First-principles data

We ran PET-OMat-S (machine-learned potential) on AuIn2Sn2 (Aea2) and found that its formation energy per atom is -0.12 eV atom⁻¹. We ran DFT-PBE on the (001) surface of Cu2Sb (P4/nmm) (6.1 Å film) and found that its average nearest-neighbour interatomic distance is 2.618 Å, its slab thickness d between the centres of the outermost atoms is 3.992 Å and its closest atom–atom distance is 2.509 Å. We ran DFT-PBEsol on a Cu5Ni(100) slab (C2/m) (film 6.1 angstroms in thickness) and found that its average nearest-neighbour interatomic distance is 2.479 Å, its slab thickness d between the centres of the outermost atoms is 4.058 Å and its closest atom–atom distance is 2.472 Å. We ran PET-MAD-S 1.6 (machine-learned potential) on a neutral carbon vacancy in Si3CGe2 (I-4m2) (relative to the pure elements, supercell of 30 atoms) and found that its formation energy is 0.09 eV. When a molybdenum-on-tantalum substitution in VTa2C3 (C2/m) (1 in every 10 substituted) is calculated with DFT-r2SCAN, the ΔE_sub is 1.42 eV. We ran PBEsol+D3(BJ) on a sheet of GaS (R-3m) (2 layers) and found that its ionisation energy is 5.94 eV. Experimentally, GaS (P63/mmc) has an ionisation energy of 6.5 eV. When Nb3ZrPb2Ba2O12 (I4mm) is calculated with RPBE (remark: doubtful: it includes the strain energy of another functional's geometry), the mixing energy relative to BaPbNb2O6 and BaPbZr2O6 in the P4/mmm structure is 11.48 meV per atom. We ran PBE+U on GaAlFe4O8 (F-43m) and found that its density of electronic states g(E) within roughly 0.4 eV on either side of the Fermi level is 0.302 states/eV per atom, its spin polarization around the Fermi energy is -100 %, its largest single-site spin moment (m_max) is 4.145 μ_B and its mixing energy relative to Fe2AlO4 and Fe2GaO4 in the Fd-3m structure is 2.091 meV per atom. We ran DFT-PBE on the (100) surface of RuCoNiCu (I-4m2) (5.3 Å film) and found that its work function is 4.97 eV. When a Ta3Ge4Si2(001) slab (C2) (film 13.4 angstroms in thickness) is calculated with DFT (LDA), the density of electronic states g(E) within roughly 0.2 eV on either side of the Fermi level is 0.627 states/eV per atom. We ran AM05 on a neutral silicon vacancy (next to 1 C) in CSi3 (P3m1) (supercell size: 36 atoms) and found that its density of electronic states g(E) within roughly 0.4 eV on either side of the Fermi level is 0.157 states/eV per atom. When AlCu2Co (P4mm) is calculated with DFT-PBEsol, the a-axis lattice constant is 2.902 Å and the cell parameter along the c axis is 5.460 Å. When a BiSnSr2P2(110) slab (P4mm) (film 12.6 angstroms in thickness) is calculated with MACE-MPA-0 (machine-learned potential), the surface formation energy is 0.36 J/m2. When a sheet of BiNbC2 (R3m) (2 layers) is calculated with r²SCAN+rVV10 (remark: doubtful), the work function is 5.90 eV. We ran r²SCAN+D3(BJ)-ATM on a Cu2SrS2(101) slab (I4/mmm) (film 10.7 angstroms in thickness) and found that its conduction band minimum below the vacuum level is 3.50 eV. We ran DFT-PBEsol on the (110) surface of zinc-blende InP (F-43m) (8.3 Å film) and found that its surface formation energy is 0.69 J/m2. In experiments on it, the surface energy is 0.86 J/m² (single crystal, (110) face, indentation bend fracture). When the (11-20) surface of Cs2HF (R-3m) (6.6 Å film) is calculated with PBEsol+D3(BJ) (remark: doubtful: it includes the strain energy of another functional's geometry), the surface formation energy is 0.35 J/m2. We ran MACE-MPA-0 (machine-learned potential) on Pb4SeSTe2 (P2/m) and found that its V/N is 32.0 Å^3/atom. We ran SCAN on a hexagonal-diamond Ge(11-20) slab (P63/mmc) (4.1 Å thick hydrogen-passivated film) (remark: doubtful: it includes the strain energy of another functional's geometry) and found that its γ (relative to bulk and molecular H2) is 0.345 J/m2. We ran DFT-PBEsol on a neutral iridium vacancy (site 2 of 2) in a sheet of NbIr2BiS8 (supercell size: 36 atoms) and found that its net spin magnetic moment per cell is 0.997 μ_B and its largest single-site spin moment (m_max) is 0.090 μ_B. When a neutral magnesium antisite on the titanium site in a sheet of TiMgO3 (supercell size: 30 atoms) is calculated with r²SCAN+D3(BJ)-ATM, the computed widest gap in the density of states around E_F is 3.176 eV and the computed HOMO-LUMO gap is 0.059 eV. We ran PBEsol+D3(BJ) on the (100) surface of B2Te5 (I4/m) (11.5 Å film) and found that its ionisation energy is 4.80 eV. When a niobium-on-tantalum substitution in MoTaS2Se2 (P-6m2) (1 in every 4 substituted) is calculated with DFT (LDA) (remark: doubtful: it includes the strain energy of another functional's geometry), the ΔE_sub is -0.05 eV. When a (110)-oriented surface of orthorhombic tridymite (SiO2) (C2221) (film 4.4 angstroms in thickness) is calculated with DFT-PBE, the ionisation energy is 8.34 eV. In experiments on SiO2 (amorphous), the ionisation energy is 9.4 eV.